First-principles data

Task: estimate the binary-encounter-Bethe (BEB) theory on Hartree-Fock orbitals with an ωB97M-V threshold result for gaseous MoSCl3 (name: trichlorosulfidomolybdenum) (remark: not checked against measurements; Hartree-Fock's electronic state may differ from DFT's).
Answer: peak total electron-impact ionization cross section 15.9 Å² and electron energy at the peak of the ionization cross section 72 eV

Task: estimate the ωB97M-V/C-PCM//B3LYP-D4 result for B–O bond scission by H3PO4(aq) in the B(OH)2-OSi(OH)3 cluster model of borosilicate glass (3 extra explicit H2O, [etchant] = 1 M, associative alternative to the lowest pathway found) (remark: this method missed its lab check).
Answer: Gibbs energy barrier at 25 °C (largest rise from the reactants or any minimum reached first) 48.2 kJ/mol